First-principles data

- YZrP$_{2}$ (space group R-3m): TM electronic DOS in a window of about ±0.2 eV centered on the Fermi energy 0.377 states/eV per atom, mean carrier speed at the Fermi energy 6.413 10⁵ m/s